At the PBEsol (partly with r2SCAN force constants) + T-matrix level, substitutional Cd in cubic diamond (carbon) (charge +1, 3 unpaired electrons) (remark: not checked against measurements; leaves out scattering by the defect's spin or reorientation; from a small supercell, whose images affect the defect strongly) shows a lowest resonant phonon-scattering frequency (sharp or broad, from the scattering phase shifts) of 5.2 THz.
At the PBEsol level, polar o-HfO2 with 12.5% of the cations replaced by Ti (clamped to the polar phase's (001) plane at +2% biaxial strain, in its own lowest orientation, one quasi-random Hf28Ti4O64 cell) (remark: not checked against measurements) shows a shortest edge of the pseudocubic cell of 4.937 Å, a middle edge of the pseudocubic cell of 5.077 Å and a longest edge of the pseudocubic cell of 5.312 Å.
At the rev-vdW-DF2//r2SCAN+rVV10 level, the reaction HBr(g) → Br(surface) + 1/2 H2(g) on initially adsorbate-free CoSi2(111) with an outermost Si-Co-Si trilayer, bearing 3.6 adsorbed Br atoms per nm² (1.10 nm² cell) (remark: not checked against measurements) shows a mean reaction energy (from zero up to this coverage) of -1.18 eV.
According to RPBE//rev-vdW-DF2, the reaction Zr(N(CH3)2)3(Cp)* → Zr(N(CH3)2)3* + (Cp)* on Si-terminated ZrSi2(021) (axes c < a < b) (remark: the path may rise further; only an estimate, as no saddle converged; the reactant is unbound in this method, so this means little) has an activation barrier from the adsorbed reactant of 0.97 eV.
At the r2SCAN+rVV10 level, Lu_Hf at the 180° domain wall on (010) in polar orthorhombic Hf0.5Zr0.5O2 (space group Pca2_1) (with the tetragonal pattern reversed and the polar layers in register, which is locally Pbca, cations ordered in planes that alternate along c, charge -1, defect at (0, 0, 0) of the non-polar parent's cell, one defect per 53 Å² of wall) shows a shortest bond of Lu (at its best place at the wall) of 2.14 Å, a Bader charge of Lu (at its best place at the wall) of 2.22 e, a shortest bond of Lu (in its preferred domain) of 2.13 Å and a Bader charge of Lu (in its preferred domain) of 2.22 e.
At the r²SCAN level, an In atom (bonded to 5 O and 1 H; to 6 O without the defect; 2.19 Å from the defect) at interstitial H (charge -1; as H on metal; nearest metals Ga at 1.7 Å, In at 2.2 Å, In at 2.8 Å, Ga at 2.9 Å and Ga at 3.1 Å) in amorphous In-Ga oxide (In:Ga = 2:1) (remark: such values missed their lab check, which had only other elements; a learned potential made the glass; the structure isn't a minimum in HSE06; usually not the lowest form at this charge) shows a quadrupole coupling C_Q of ¹¹⁵In of -320 MHz and a field-gradient asymmetry η of 0.76.
At the ωB97M-V/SMD//B3LYP-D4 level, HF2⁻ attack on a MoO2(OH)-OMoO2OH cluster representing MoO3 with Mo–O bond rupture in aqueous medium (3 further explicit waters, etchant at 1 mol/L, a path on which the metal first binds the new group) (remark: this method missed its lab check; a lower path may exist; the metal has fewer neighbors than in many solids, so may react far more easily than its film; the metal may hold too few waters; ωB97M-V's barriers on metals are below measured ones; forms with a further bridge, which can be much lower, were left out) shows a Gibbs energy barrier at 25 °C (largest rise from the reactants or any minimum reached first) of 26.0 kJ/mol and a log10 of the Eyring rate per bond in s⁻¹ (25 °C, 1 mol/L of etchant) of 8.2.
At the r²SCAN level, Y on Zr's site next to interstitial H in ZrSiO4 (space group I41/amd) (charge 0, C1 symmetry, local vibrational mode: the highest of 4, mainly a stretch of O-H) (remark: the structure may be metastable in r2SCAN; rough, as the stretch pulls hard on its neighbours) shows a harmonic wavenumber of 3224 cm-1, a harmonic wavenumber (D in place of the defect's H) of 2348 cm-1 and a harmonic wavenumber (¹⁸O in place of ¹⁶O at an O 0.99 Å from the defect's H) of 3213 cm-1.
According to PBEsol ΔSCF on r2SCAN geometries, the complex formed by Sc-site Mg and a H interstitial in cubic scandium oxide (space group Ia-3, #206) (charge 0, on the Sc site with 6 O at 2.08 to 2.16 Å, atom: O with 1 H at 1.02 Å, 1 Mg at 2.19 Å, 3 Sc at 2.21 to 2.36 Å and 1 O at 2.55 Å, 1.0 Å from the defect) (remark: such values missed their lab check) has a core-level O 1s binding-energy shift (relative to the perfect crystal) of 1.59 eV.
At the HSE06 level, the complex formed by O-site N and O-site N in m-zirconia (charge -1, spin 1/2, on the O site with 4 Zr at a mean 2.21 Å and the O site with 4 Zr at a mean 2.21 Å, about Ci symmetry, nucleus: Zr with 6 O at 2.05 to 2.30 Å and 1 N at 2.18 Å, 2.18 Å from the atom with the most spin, mean of 2 alike) (remark: this charge is never the stable one; the isotropic part is numerically unsure by about 3 MHz; the isotropic part lacks core polarization) shows a principal ⁹¹Zr hyperfine value (smallest in size) of -7.68 MHz, a principal ⁹¹Zr hyperfine value (middle in size) of -8.79 MHz and a principal ⁹¹Zr hyperfine value (largest in size) of -16.2 MHz.
According to HSE06, O-site N in ordered Hf0.5Zr0.5O2 (space group Pc, #7) (on the O site with 1 Hf + 2 Zr neighbours at a mean 2.11 Å, net spin 0 μB at charge +3 and 1 μB at charge +2, in a metastable form at charge +2) (remark: it has rearranged away from the named sites; a lower electronic state was found; the host also self-traps holes; such energies were too low in their lab check) has a vertical photoionization energy (hole release from charge +3) of 5.27 eV.
At the r2SCAN+rVV10 level, a 6-atom Re cluster on bare W-terminated WC(0001) (unreacted with the surface) (remark: this method missed its lab check) shows an energy of the heaped or upright form less the flat-lying form of 1.47 eV.